{"formula": "KDySiO4", "sg": "Pnma", "xc": "DD-RSH-CAM", "remark": "4f levels left out", "calculated excess of the least direct gap over the band gap by DD-RSH-CAM [eV]": 0.07}
{"formula": "LiBa4SbTe3", "sg": "P3m1", "xc": "DD-RSH-CAM with spin-orbit coupling", "calculated excess of the least direct gap over the band gap by DD-RSH-CAM [eV]": 0.49}
{"formula": "double perovskite Cs2NaLuCl6", "xc": "DD-RSH-CAM with spin-orbit coupling", "calculated excess of the least direct gap over the band gap by DD-RSH-CAM [eV]": 0.00}
{"formula": "LiAgScInO4", "sg": "P21/m", "xc": "DD-RSH-CAM with spin-orbit coupling", "calculated excess of the least direct gap over the band gap by DD-RSH-CAM [eV]": 0.02}
{"formula": "CaPa2CO4", "sg": "R-3m", "xc": "DD-RSH-CAM with spin-orbit coupling", "calculated excess of the least direct gap over the band gap by DD-RSH-CAM [eV]": 0.00}
{"formula": "CaY2Se4", "sg": "I-42d", "xc": "DD-RSH-CAM with spin-orbit coupling", "calculated excess of the least direct gap over the band gap by DD-RSH-CAM [eV]": 0.00}
{"formula": "Hg3GaF6", "sg": "R-3m", "xc": "DD-RSH-CAM with spin-orbit coupling", "calculated excess of the least direct gap over the band gap by DD-RSH-CAM [eV]": 0.02}
{"formula": "CaMgTe2", "sg": "R-3m", "xc": "DD-RSH-CAM with spin-orbit coupling", "calculated excess of the least direct gap over the band gap by DD-RSH-CAM [eV]": 0.92}
{"formula": "BiAsO4", "sg": "I41/amd", "xc": "DD-RSH-CAM with spin-orbit coupling", "calculated excess of the least direct gap over the band gap by DD-RSH-CAM [eV]": 0.06}
{"formula": "ScSeCl", "sg": "Pmmn", "xc": "DD-RSH-CAM with spin-orbit coupling", "calculated excess of the least direct gap over the band gap by DD-RSH-CAM [eV]": 0.11}
{"formula": "NaSn2I5", "sg": "Cmcm", "xc": "DD-RSH-CAM with spin-orbit coupling", "calculated excess of the least direct gap over the band gap by DD-RSH-CAM [eV]": 0.00}
{"formula": "chalcopyrite BeSiAs2", "sg": "I-42d", "xc": "DD-RSH-CAM with spin-orbit coupling", "calculated excess of the least direct gap over the band gap by DD-RSH-CAM [eV]": 0.02}
{"formula": "CsBe4As3", "sg": "P4/mmm", "xc": "DD-RSH-CAM with spin-orbit coupling", "calculated excess of the least direct gap over the band gap by DD-RSH-CAM [eV]": 0.24}
{"formula": "HgBeTe2", "sg": "I-42d", "xc": "DD-RSH-CAM with spin-orbit coupling", "calculated excess of the least direct gap over the band gap by DD-RSH-CAM [eV]": 0.00}
{"formula": "orthorhombic SrZrO3", "sg": "Pnma", "xc": "DD-RSH-CAM with spin-orbit coupling", "calculated excess of the least direct gap over the band gap by DD-RSH-CAM [eV]": 0.05}
{"formula": "MgNiF6", "sg": "R-3", "xc": "DD-RSH-CAM", "calculated excess of the least direct gap over the band gap by DD-RSH-CAM [eV]": 0.21}
{"formula": "BaAgSF", "sg": "P4/nmm", "xc": "DD-RSH-CAM with spin-orbit coupling", "calculated excess of the least direct gap over the band gap by DD-RSH-CAM [eV]": 0.00}
{"formula": "AlP", "sg": "Pbca", "xc": "DD-RSH-CAM", "calculated excess of the least direct gap over the band gap by DD-RSH-CAM [eV]": 0.25}
{"formula": "LiCuAlBS4", "sg": "Pc", "xc": "DD-RSH-CAM with spin-orbit coupling", "calculated excess of the least direct gap over the band gap by DD-RSH-CAM [eV]": 0.16}
{"formula": "α-NaAlO2", "sg": "R-3m", "xc": "DD-RSH-CAM", "calculated excess of the least direct gap over the band gap by DD-RSH-CAM [eV]": 0.00}
{"formula": "LiAcMo6Se6S2", "sg": "P1", "xc": "DD-RSH-CAM with spin-orbit coupling", "calculated excess of the least direct gap over the band gap by DD-RSH-CAM [eV]": 0.13}
{"formula": "LiHgBO3", "sg": "P-6", "xc": "DD-RSH-CAM with spin-orbit coupling", "calculated excess of the least direct gap over the band gap by DD-RSH-CAM [eV]": 0.29}
{"formula": "GeSi3O", "sg": "P3", "xc": "DD-RSH-CAM with spin-orbit coupling", "calculated excess of the least direct gap over the band gap by DD-RSH-CAM [eV]": 0.28}
{"formula": "RbAgZrSeS2", "sg": "P21/m", "xc": "DD-RSH-CAM with spin-orbit coupling", "calculated excess of the least direct gap over the band gap by DD-RSH-CAM [eV]": 0.08}